Computed values

antarcticite (CaH₁₂O₆Cl₂) was studied in LAK, where its conduction-band effective mass equals 0.45 m0.